Simulation summary

crystal & space group & case & theory & remark & result \\
\hline
Pb$_3$Cl$_5$Br & Cmc2$_1$ & at p = 4.5 GPa & BLYP & doubtful & harmonic average of the effective mass of holes over crystal directions 1.954 m_0 \\
Ge$_3$C & P3m1 & - & GFN1-xTB (tight binding) & - & K$_0$ 95 GPa \\
ordered Ga$_{0.25}$Al$_{0.75}$N & P3m1 & under biaxial strain of -0.5% in the (0001) plane & DFT (PBEsol) & without LO-TO splitting & highest phonon wavenumber at q = 0 (without LO–TO splitting) 811 cm⁻¹ \\
In$_5$GaTe$_2$Se$_4$ & P3m1 & +3.6% equibiaxial strain in (0001), other strain components zero & PBE+D3(BJ) & - & calculated direct band gap 0.203 eV \\